We ran r2SCAN on r2SCAN+rVV10 geometries on a free-standing (100) film of 6 cation layers cut from polar orthorhombic (Pca21) Hf0.5Zr0.5O2 (polar axis c, Hf and Zr in alternate planes, 1×2 cell, bare, doped with 2 In for Hf and 1 O vacancy per 51 Å² cell, dopants in the outermost cation layer at the face with the lower vacuum level before doping) (remark: the same calculation in r2SCAN+rVV10 missed its lab check; the doped film is only metastable; the doped film is only metastable with the dopants in the middle; includes a rearrangement of a face with the dopants in the middle) and found that its E_seg(In) vs. slab center, negative means segregation is favored is -0.584 eV per In.